Bi3Se4 [No. 166], two-dimensional crystal, 2-layer slab; DFT-LDA; cleavage energy: 0.30 J/m²
ordered Sc0.5In0.5N [No. 6]; r2SCAN meta-GGA; lattice constant a: 4.592 Å; lattice constant b: 4.591 Å; lattice constant c: 7.262 Å